{"compound": "HfO2 in the polar orthorhombic phase (space group Pca2_1, No. 29) with uncompensated V_O on 1.56% of O sites", "system": "monodomain (111) epilayer, biaxial strain ε_∥ = -2%, Hf32O63 cell, longest lattice axis as 1, direction of P from the fluorite parent as 3", "method": "DFT-PBEsol", "remark": "not checked against measurements", "piezoelectric constant e33 [C/m²]": -1.81, "piezoelectric constant e31 [C/m²]": -1.13, "piezoelectric constant e32 [C/m²]": -1.47, "piezoelectric constant e15 [C/m²]": -0.11, "piezoelectric constant e24 [C/m²]": 0.74}
{"compound": "wurtzite Al0.75Sc0.25N alloyed with Ca and Hf at 8.33% and 8.33% of the cation sites, respectively", "system": "σ = 0, monodomain, single SQS configuration, Al28Sc12Hf4Ca4N48", "method": "DFT-PBEsol", "remark": "not checked against measurements", "piezoelectric constant e33 [C/m²]": 2.85, "piezoelectric constant e31 [C/m²]": -0.78, "piezoelectric constant e15 [C/m²]": -0.27, "piezoelectric constant e31,f of a clamped film [C/m²]": -3.00}
{"compound": "wurtzite Al0.75Sc0.25N with Ca on 2.08% of the cation sites and Zr on 2.08% of the cation sites", "system": "stress-free, one quasi-random Al34Sc12ZrCaN48 cell, single domain", "method": "DFT (LDA)", "remark": "not checked against measurements", "piezoelectric constant e33 [C/m²]": 2.48, "piezoelectric constant e31 [C/m²]": -0.76, "piezoelectric constant e15 [C/m²]": -0.32, "piezoelectric constant e31,f of a clamped film [C/m²]": -2.27}
{"compound": "wurtzite-structure AlN with 50% of its cation sites occupied by Sc", "system": "(0001) monodomain film, in-plane biaxial strain +1%, a single quasi-random Al24Sc24N48 configuration", "method": "r²SCAN+rVV10", "remark": "not checked against measurements", "piezoelectric constant e33 [C/m²]": 4.46, "piezoelectric constant e31 [C/m²]": -0.97, "piezoelectric constant e15 [C/m²]": -0.07, "piezoelectric constant e31,f of a clamped film [C/m²]": -6.23}
{"compound": "wurtzite AlN with Mg on 8.33% of the cation sites and Si on 8.33% of the cation sites", "system": "(0001) film at +2% biaxial strain, one quasi-random Al40Mg4Si4N48 cell, single domain", "method": "DFT (LDA)", "remark": "not checked against measurements", "piezoelectric constant e33 [C/m²]": 2.08, "piezoelectric constant e31 [C/m²]": -0.55, "piezoelectric constant e15 [C/m²]": -0.23, "piezoelectric constant e31,f of a clamped film [C/m²]": -1.34}
{"compound": "wurtzite-structure Al0.67Sc0.33N with 4.17% of its cation sites occupied by B", "system": "σ = 0, monodomain, single SQS configuration, Al30Sc16B2N48", "method": "DFT-r2SCAN", "remark": "not checked against measurements", "piezoelectric constant e33 [C/m²]": 2.77, "piezoelectric constant e31 [C/m²]": -0.74, "piezoelectric constant e15 [C/m²]": -0.22, "piezoelectric constant e31,f of a clamped film [C/m²]": -2.47}
{"compound": "wurtzite AlN alloyed with Zn and Mo at 12.5% and 4.17% of the cation sites, respectively", "system": "σ = 0, monodomain, single SQS configuration, Al40Zn6Mo2N48", "method": "DFT (LDA)", "remark": "not checked against measurements; the gap is narrow, which makes responses unsure", "piezoelectric constant e33 [C/m²]": 1.78, "piezoelectric constant e31 [C/m²]": -0.65, "piezoelectric constant e15 [C/m²]": -0.32, "piezoelectric constant e31,f of a clamped film [C/m²]": -1.31}
{"compound": "wurtzite Zn0.67Mg0.33O with Na on 4.17% of the cation sites and compensating vacancies on 2.08% of the O sites", "system": "σ = 0, monodomain, single SQS configuration, Zn30Mg16Na2O47", "method": "DFT (LDA)", "remark": "not checked against measurements", "piezoelectric constant e33 [C/m²]": 1.54, "piezoelectric constant e31 [C/m²]": -0.61, "piezoelectric constant e15 [C/m²]": -0.47, "piezoelectric constant e31,f of a clamped film [C/m²]": -1.51}
{"compound": "wurtzite ZnO with Na on 4.17% of the cation sites and compensating vacancies on 2.08% of the O sites", "system": "σ = 0, monodomain, single SQS configuration, Zn46Na2O47", "method": "DFT (LDA)", "remark": "not checked against measurements", "piezoelectric constant e33 [C/m²]": 1.29, "piezoelectric constant e31 [C/m²]": -0.66, "piezoelectric constant e15 [C/m²]": -0.50, "piezoelectric constant e31,f of a clamped film [C/m²]": -1.36}
{"compound": "wurtzite Al0.75Sc0.25N with Ti on 8.33% of the cation sites and C on 8.33% of the anion sites", "system": "stress-free, one quasi-random Al32Sc12Ti4C4N44 cell, single domain", "method": "DFT (LDA)", "remark": "not checked against measurements", "piezoelectric constant e33 [C/m²]": 2.94, "piezoelectric constant e31 [C/m²]": -0.79, "piezoelectric constant e15 [C/m²]": -0.22, "piezoelectric constant e31,f of a clamped film [C/m²]": -2.87}
{"compound": "wurtzite AlN alloyed with Mg and Ti at 12.5% and 12.5% of the cation sites, respectively", "system": "σ = 0, monodomain, single SQS configuration, Al36Mg6Ti6N48", "method": "DFT-HSE06", "remark": "not checked against measurements", "piezoelectric constant e33 [C/m²]": 1.93, "piezoelectric constant e31 [C/m²]": -0.59, "piezoelectric constant e15 [C/m²]": -0.23, "piezoelectric constant e31,f of a clamped film [C/m²]": -1.44}
{"compound": "wurtzite GaN alloyed with Zn and Nb at 8.33% and 4.17% of the cation sites, respectively", "system": "σ = 0, monodomain, single SQS configuration, Ga42Zn4Nb2N48", "method": "DFT-r2SCAN", "remark": "not checked against measurements", "piezoelectric constant e33 [C/m²]": 0.80, "piezoelectric constant e31 [C/m²]": -0.39, "piezoelectric constant e15 [C/m²]": -0.26, "piezoelectric constant e31,f of a clamped film [C/m²]": -0.60}